When the (010) surface of SnIn₂TeO₈ in Cmmm (d_slab = 10.5 Å) is calculated with r2SCAN+D3(BJ), the EA is 5.96 eV.

We ran HSE06+D3 on a 2D form of Hf₂SSe₃ in P2/m (thickness of 2 layers) and found that its conduction-band effective mass is 0.36 m₀.